The (0001) surface of In2S3 (space group R-3c) (8.9 Å film) was studied in PET-MAD-S 1.6 (machine-learned potential), where its surface energy equals 0.12 J/m². Within PBEsol, the (110) surface of Sc3In2N5 (space group I4/mmm) (4.5 Å film) is found to have a surface energy of 1.09 J/m². Within PBEsol, the ytterbium dihydride (110) surface (space group Pnma) (d_slab = 5.9 Å) is found to have a surface energy of 0.98 J/m². Within PBEsol, the Au1 Pd1 (11-20) surface (space group P-6m2) (d_slab = 8.4 Å) is found to have a surface energy of 1.62 J/m². Within AM05, the (110) surface of HfTiSi4 (space group F222) (6.3 Å film) (remark: doubtful: it includes the strain energy of another functional's geometry) is found to have a surface energy of 2.47 J/m². the Ag1 Al5 (100) surface (space group C2/m) (d_slab = 21.2 Å) was studied in r2SCAN (remark: doubtful: it includes the strain energy of another functional's geometry), where its surface energy equals 0.96 J/m². Within EAM (force field), the Au1 Pt1 (110) surface (space group P4/mmm) (d_slab = 12.1 Å) is found to have a surface energy of 1.46 J/m². the Ga1 In2 Sb3 (11-20) surface (space group P3m1) (d_slab = 6.8 Å) was studied in AM05, where its surface energy equals 0.44 J/m². Within LDA, the (010) surface of monoclinic Ga2S3 (space group Cc) (9.5 Å film) is found to have a surface energy of 0.62 J/m². the niobium pentoxide (010) surface (space group Pmmn) (d_slab = 6.4 Å) was studied in SevenNet-0+D3(BJ) (machine-learned potential), where its surface energy equals 0.82 J/m². Within MS2, the Ba1 Cu1 F1 Te1 (100) surface (space group P4/nmm) (d_slab = 8.6 Å) (remark: doubtful: it includes the strain energy of another functional's geometry) is found to have a surface energy of 0.35 J/m². Measurements on TiO2 (rutile, P42/mnm) find a mean surface energy of 2.2 J/m² (calorimetry). Within PBEsol, the titanium dioxide-II (100) surface (space group Pbcn) (d_slab = 4.5 Å) is found to have a surface energy of 1.21 J/m². the As1 Ga3 P2 (010) surface (space group Cm) (d_slab = 11.7 Å) was studied in PET-OMat-S (machine-learned potential), where its surface energy equals 0.62 J/m². the Hg2 Te3 Zn1 (010) surface (space group Imm2) (d_slab = 20.0 Å) was studied in PET-OMat-S (machine-learned potential), where its surface energy equals 0.11 J/m². the D019 NbCo3 (0001) surface (d_slab = 4.1 Å) was studied in MACE-MPA-0 (machine-learned potential), where its surface energy equals 2.19 J/m². Within PBEsol, the Hg2 S1 Se2 Zn1 (010) surface (space group Cm) (d_slab = 6.3 Å) (remark: doubtful: it includes the strain energy of another functional's geometry) is found to have a surface energy of 0.36 J/m². Within PBEsol, the ordered RuP0.5As0.5 (100) surface (space group Pmn21) (d_slab = 4.8 Å) is found to have a surface energy of 1.72 J/m². Within MACE-MPA-0+D3(BJ) (machine-learned potential), the Al2 Ga1 Sb3 (11-20) surface (space group P3m1) (d_slab = 8.8 Å) is found to have a surface energy of 0.70 J/m². Within PBEsol, the (010) surface of Zn3S2Se (space group Imm2) (11.6 Å film) is found to have a surface energy of 0.53 J/m². Within PBEsol, the (010) surface of HfZr3O8 (space group Immm) (6.9 Å film) (remark: doubtful: it includes the strain energy of another functional's geometry) is found to have a surface energy of 0.84 J/m². Within SevenNet-l3i5 (machine-learned potential), the Au3 Zn1 (111) surface (space group Pm-3m) (d_slab = 4.6 Å) is found to have a surface energy of 0.61 J/m². Within r2SCAN+D3(BJ), the Cl3 K1 Na2 (010) surface (space group Immm) (d_slab = 11.8 Å) is found to have a surface energy of 0.23 J/m². the NiAs-type PtSn (11-20) surface (d_slab = 4.1 Å) was studied in MACE-MPA-0 (machine-learned potential), where its surface energy equals 0.77 J/m². the ordered InP0.5As0.5 (11-20) surface (space group R3m) (d_slab = 6.3 Å) was studied in r2SCAN+D4 (remark: doubtful: it includes the strain energy of another functional's geometry), where its surface energy equals 0.77 J/m². the sodium zinc antimonide (100) surface (space group P4/nmm) (d_slab = 4.4 Å) was studied in PBEsol, where its surface energy equals 0.41 J/m². Within PBEsol, the (10-10) surface of Ti3CN2 (space group P-3m1) (10.4 Å film) is found to have a surface energy of 3.36 J/m². the As1 Ga3 Sb2 (100) surface (space group Imm2) (d_slab = 4.2 Å) was studied in WC (remark: doubtful: it includes the strain energy of another functional's geometry), where its surface energy equals 0.49 J/m². Within PBEsol, the As1 Co1 Cu1 Sb1 (11-20) surface (space group P3m1) (d_slab = 7.6 Å) is found to have a surface energy of 0.94 J/m². The (010) surface of Ru2P (space group Pnma) (7.7 Å film) was studied in PBE (remark: doubtful: it includes the strain energy of another functional's geometry), where its surface energy equals 2.01 J/m². Within PBEsol, the Fe1 P1 Ta1 (001) surface (space group Pnma) (d_slab = 13.7 Å) (remark: doubtful) is found to have a surface energy of 3.35 J/m². the ilmenite magnesium metastannate (0001) surface (d_slab = 18.8 Å) was studied in PBEsol, where its surface energy equals 0.97 J/m². As measured, W (Im-3m) has a mean surface energy of 2.9 J/m² (crystal-vapour). The (110) surface of W (space group Im-3m) (11.2 Å film) was studied in LDA (remark: doubtful: it includes the strain energy of another functional's geometry), where its surface energy equals 3.69 J/m².